ScMg3Ag2 [P63/mmc]; r2SCAN; R(450 nm): 63 %; R(550 nm): 51 %; R(633 nm): 52 %; R(650 nm): 53 %
Al3MgPd3 [R-3m]; r2SCAN; R(450 nm): 36 %; R(550 nm): 61 %; R(633 nm): 82 %; R(650 nm): 83 %
LaAg2GeSi [I4mm]; r2SCAN; R(450 nm): 49 %; R(550 nm): 47 %; R(633 nm): 43 %; R(650 nm): 43 %
AlGa4Hf [P21/m]; r2SCAN; R(450 nm): 68 %; R(550 nm): 68 %; R(633 nm): 67 %; R(650 nm): 67 %
LaRh2Y2 [Cmcm]; r2SCAN; R(450 nm): 50 %; R(550 nm): 49 %; R(633 nm): 51 %; R(650 nm): 52 %
Ni4Sc2Zn3 [Cmce]; r2SCAN; R(450 nm): 55 %; R(550 nm): 58 %; R(633 nm): 62 %; R(650 nm): 63 %
CY2 electride; r2SCAN+rVV10; R(450 nm): 28 %; R(550 nm): 35 %; R(633 nm): 39 %; R(650 nm): 40 %
Ca2NPdRh [P4/mmm]; r2SCAN; R(450 nm): 51 %; R(550 nm): 61 %; R(633 nm): 64 %; R(650 nm): 64 %
NbSbSc [I4/mmm]; r2SCAN; R(450 nm): 43 %; R(550 nm): 53 %; R(633 nm): 56 %; R(650 nm): 57 %
Mn4Co3Ru [Pmmm]; r2SCAN; R(450 nm): 56 %; R(550 nm): 50 %; R(633 nm): 45 %; R(650 nm): 45 %
LaMgY4 [P4/mmm]; r2SCAN; R(450 nm): 56 %; R(550 nm): 54 %; R(633 nm): 54 %; R(650 nm): 54 %
Co2HoSi2 [I4/mmm]; r2SCAN; R(450 nm): 42 %; R(550 nm): 42 %; R(633 nm): 50 %; R(650 nm): 50 %